Simulation summary

- GaBO3 (Pnma): r²SCAN electrons per atom (filled shells, O 2p) 4.9, band centre from the valence band top (filled shells, O 2p) -3.18 eV
- IrFeRbO6 (#5): r2SCAN+U electrons per atom (filled shells, Rb 4p) 6.0, band centre from the valence band top (filled shells, Rb 4p) -8.81 eV, electrons per atom (filled shells, Fe 3d) 5.6, band centre from the valence band top (filled shells, Fe 3d) -5.60 eV, electrons per atom (filled shells, Ir 5d) 5.8, band centre from the valence band top (filled shells, Ir 5d) -5.69 eV
- Fr2CuSb (Cmcm): r2SCAN+rVV10 electrons per atom (filled shells, Cu 3d) 9.8, band centre from the valence band top (filled shells, Cu 3d) -1.97 eV, electrons per atom (filled shells, Sb 5s) 1.7, band centre from the valence band top (filled shells, Sb 5s) -8.32 eV, electrons per atom (filled shells, Sb 5p) 4.6, band centre from the valence band top (filled shells, Sb 5p) -1.33 eV
- WF5 (C2/c): r2SCAN+U+rVV10 electrons per atom (filled shells, W 5d) 2.9, band centre from the valence band top (filled shells, W 5d) -5.51 eV, electrons per atom (filled shells, F 2p) 5.5, band centre from the valence band top (filled shells, F 2p) -4.94 eV
- Cu6BiO8 (#225): r2SCAN+U electrons per atom (filled shells, Bi 6s) 1.6, band centre from the Fermi level (filled shells, Bi 6s) -9.22 eV, electrons per atom (filled shells, Bi 6p) 1.2, band centre from the Fermi level (filled shells, Bi 6p) -5.14 eV, electrons per atom (filled shells, Cu 3d) 9.2, band centre from the Fermi level (filled shells, Cu 3d) -4.81 eV
- Pt4Sr2As3 (#119): r²SCAN electrons per atom (filled shells, Pt 5d) 9.1, band centre from the Fermi level (filled shells, Pt 5d) -3.22 eV, electrons per atom (filled shells, As 4s) 1.7, band centre from the Fermi level (filled shells, As 4s) -11.86 eV, electrons per atom (filled shells, As 4p) 3.8, band centre from the Fermi level (filled shells, As 4p) -4.20 eV
- TaNbIrPt (Pmmm): r²SCAN electrons per atom (filled shells, Pt 5d) 8.8, band centre from the Fermi level (filled shells, Pt 5d) -4.30 eV
- RbDySe2O8 (#147): r²SCAN electrons per atom (filled shells, Rb 4p) 6.0, band centre from the valence band top (filled shells, Rb 4p) -7.78 eV, electrons per atom (filled shells, Dy 5d) 1.2, band centre from the valence band top (filled shells, Dy 5d) -3.13 eV, electrons per atom (filled shells, Se 4p) 1.4, band centre from the valence band top (filled shells, Se 4p) -5.04 eV
- Ga2Rh4NiMn (#123): r²SCAN electrons per atom (filled shells, Mn 3d) 5.5, band centre from the Fermi level (filled shells, Mn 3d) -2.68 eV, electrons per atom (filled shells, Ni 3d) 8.6, band centre from the Fermi level (filled shells, Ni 3d) -2.60 eV, electrons per atom (filled shells, Rh 4d) 8.4, band centre from the Fermi level (filled shells, Rh 4d) -2.78 eV
- MoNbTa2S8 (#25): r2SCAN+rVV10 electrons per atom (filled shells, Ta 5d) 3.8, electrons per atom (filled shells, Nb 4d) 4.0, electrons per atom (filled shells, Mo 4d) 5.1, band centre from the Fermi level (filled shells, Mo 4d) -2.89 eV, electrons per atom (filled shells, S 3p) 4.4, band centre from the Fermi level (filled shells, S 3p) -3.13 eV
- In6IrSb2 (#189): r2SCAN+rVV10 electrons per atom (filled shells, Ir 5d) 8.2, band centre from the Fermi level (filled shells, Ir 5d) -2.75 eV, electrons per atom (filled shells, In 5s) 1.3, band centre from the Fermi level (filled shells, In 5s) -5.00 eV, electrons per atom (filled shells, In 5p) 1.7, electrons per atom (filled shells, Sb 5s) 1.6
- RuCs2Cl4F2 (#139): r2SCAN+rVV10 electrons per atom (filled shells, Cs 5p) 6.0, band centre from the valence band top (filled shells, Cs 5p) -6.93 eV, electrons per atom (filled shells, Ru 4d) 6.0, band centre from the valence band top (filled shells, Ru 4d) -3.50 eV, electrons per atom (filled shells, Cl 3p) 5.5, band centre from the valence band top (filled shells, Cl 3p) -2.50 eV
- SrZr4P6O24 (#148): r²SCAN electrons per atom (filled shells, Zr 4d) 1.7, band centre from the valence band top (filled shells, Zr 4d) -3.75 eV, electrons per atom (filled shells, P 3p) 1.0, band centre from the valence band top (filled shells, P 3p) -4.89 eV, electrons per atom (filled shells, O 2p) 5.0, band centre from the valence band top (filled shells, O 2p) -2.56 eV
- RhNbTe5 (#63): r2SCAN+rVV10 electrons per atom (filled shells, Rh 4d) 8.4, band centre from the Fermi level (filled shells, Rh 4d) -2.51 eV, electrons per atom (filled shells, Nb 4d) 4.3, band centre from the Fermi level (filled shells, Nb 4d) -2.50 eV, electrons per atom (filled shells, Te 5s) 1.8, band centre from the Fermi level (filled shells, Te 5s) -11.27 eV
- Pd7MnSb2As2 (#139): r²SCAN electrons per atom (filled shells, Sb 5p) 3.1, band centre from the Fermi level (filled shells, Sb 5p) -3.24 eV, electrons per atom (filled shells, As 4s) 1.7, band centre from the Fermi level (filled shells, As 4s) -11.36 eV, electrons per atom (filled shells, As 4p) 3.4, band centre from the Fermi level (filled shells, As 4p) -3.74 eV
- InNaGeS4 (#63): r2SCAN+rVV10 electrons per atom (filled shells, S 3p) 4.7, band centre from the valence band top (filled shells, S 3p) -2.21 eV